Simulation summary

δ-NNb, neutral N vacancy (V<sub>N</sub>), N-rich by r²SCAN → unrelaxed formation energy 1.39 eV, change of net moment 0.0 μB